DFT results

neutral complex [Ru(H₂PO₄)₂(OH)(H₂O)₃] in water, octahedral, doublet, ligand bound by 2 phosphoryl O, protonated at phosphoryl O ×4; ligand, in any protonation state: phosphate by B3LYP-D4/C-PCM with 12 explicit outer waters -> mean bond length from Ru to the ligand's phosphoryl O 2.072 Å, mean bond length from Ru to hydroxide 1.955 Å, mean bond length from Ru to water 2.098 Å, number of hydrogen bonds donated to the outer waters 8, number of hydrogen bonds accepted from the outer waters 7